Calculated properties

Compound & System & Theory & Remark & Shortest bond from adsorbate Ga to surface F [Å] & Largest Δr(Ga–C) upon adsorption [Å] & Largest adsorption-induced change in C-C bond length [Å] & Largest Δr(C–H) upon adsorption [Å] \\
\hline
GaEt3 adsorbed on fluorinated anatase TiO2(101), with 5.2 terminal F and 5.2 bridging F per nm² & 0.86 intact molecules per nm² & r2SCAN+rVV10 & partly dissociated, with a bond stretched by over 18%; the gap nearly closes, so it's sensitive to the cell and method & 1.98 & 0.420 & -0.048 & -0.010 \\